hexagonal Pd12Zr2GeSi3 [P-6] was studied in DFT-PBE, where its V/N equals 15.5 Å³ per atom.
Within DFT-PBE, hexagonal AlInO3(10-10) surface [P63/mmc] (11.4 Å film) is found to have an EA of 4.37 eV.